First-principles data

| Compound | Space group | Theory | Result |
|---|---|---|---|
| tetragonal Zn4Te3Se | I-42m | DFT-r2SCAN | density 5.56 g/cm³; energy above competing phases 13 meV/atom; cohesive energy 2.53 eV/atom |
| Ti3CTe | I4/mcm | r²SCAN+rVV10 | density 6.16 g/cm³; energy above competing phases 206 meV/atom; cohesive energy 5.61 eV/atom; states at Fermi level 0.71 per eV per atom |
| TiRu3O6 | R3 | r²SCAN+U | density 7.12 g/cm³; energy above competing phases 177 meV/atom; states at Fermi level 0.15 per eV per atom |
| Cs2SnI4Cl2 | I4/mmm | DFT-r2SCAN | density 4.21 g/cm³; energy above competing phases 22 meV/atom; cohesive energy 2.66 eV/atom |
| monoclinic SnCoNiS4 | P2_1 | r²SCAN+rVV10 | density 4.88 g/cm³; energy above competing phases 43 meV/atom; cohesive energy 4.17 eV/atom; states at Fermi level 0.20 per eV per atom |
| monoclinic Rh2BaGe2As4 | P2_1/c | DFT-r2SCAN | density 6.53 g/cm³; energy above competing phases 188 meV/atom; cohesive energy 4.04 eV/atom; states at Fermi level 0.41 per eV per atom |
| NaNiMn12Fe3W6O36 | P1 | r²SCAN+U | density 6.13 g/cm³; energy above competing phases 82 meV/atom |
| tetragonal Fe2SiO5 | I4_1/amd | r²SCAN+U | density 4.04 g/cm³; energy above competing phases 54 meV/atom |
| tetragonal Mn2BaN2 | I4/mmm | DFT-r2SCAN | density 6.28 g/cm³; cohesive energy 4.28 eV/atom |
| triclinic ZrGdO4 | P-1 | DFT-r2SCAN | density 7.00 g/cm³; energy above competing phases 81 meV/atom; cohesive energy 6.89 eV/atom |
| Co2GeTe5 | Pnma | r²SCAN+rVV10 | density 6.98 g/cm³; energy above competing phases -3 meV/atom; cohesive energy 3.48 eV/atom; states at Fermi level 0.09 per eV per atom |
| monoclinic KFe2Ge4O12H | C2/m | r²SCAN+U | density 4.85 g/cm³; energy above competing phases 27 meV/atom |